tetragonal ordered Ta0.75Nb0.25Sn2 in #89 by PET-OMat-S (machine-learned potential) => shear modulus (Hill average) 40.54 GPa, Young's modulus (Hill average) 105.0 GPa, highest zone-centre vibration of the computed cell 227.2 cm⁻¹, energy of mixing from TaSn2 and NbSn2 in the I4/mcm structure 2.252 meV/atom, Poisson's ratio (Hill average) 0.294, longitudinal speed of sound in a polycrystal 3.809 km/s
orthorhombic Rh2Sn in #62, (110) slab, 8.4 Å thick film by GGA-PBEsol => density of states within about 0.2 eV of the Fermi level 0.975 states/eV per atom
C54-titanium disilicide, Rh on the Ti site, x_Rh = 12.5% by r²SCAN => lattice constant a 4.722 Å, lattice constant b 8.234 Å, lattice constant c 8.530 Å, mean distance from the doped site to its 10 nearest neighbours 2.684 Å, change in volume per atom -1.058 %
trigonal ZrNbAlC in #164, (11-20) slab, 8.0 Å thick film by MVS => work function 3.1 eV
PtIn6 in P4/mmm, Fe substituting for Pt, 1 in 4 by LDA => density of states within about 0.4 eV of the Fermi level 0.498 states/eV per atom, spin polarisation near the Fermi level -6.46 %, net spin moment of the cell 1.736 μB, largest spin moment on one atom 1.722 μB
orthorhombic YScN2 in #25, Si on the N site (site 6 of 8), on 1 of 16 sublattice sites by HSE => computed gap between filled and empty levels 0.000 eV
Ga2AsSb in Pmn21 by PET-MAD-S 1.6+D3(BJ) (machine-learned potential) => volume 25 Å³ per atom
GaAlSe3, ultrathin sheet by r2SCAN+D3(BJ)-ATM => electron affinity 3.9 eV
ScAgSn in P-6m2 by GGA-PBEsol => density of states within about 0.2 eV of the Fermi level 0.562 states/eV per atom, mean Fermi velocity 4.680 10⁵ m/s
monoclinic Cd3MgZn2Se5Te in #8 by HSE => volume 28 Å³ per atom
cubic NbFe4Pd in #216, neutral Nb-on-Pd antisite defect, 24-atom host supercell, chemical potentials taken from the elemental phases by r2SCAN-L (remark: doubtful: it includes the strain energy of another functional's geometry) => formation energy -0.2 eV
tetragonal HfNbSn in #139 by PET-OMat-S (machine-learned potential) => formation energy -0.3 eV per atom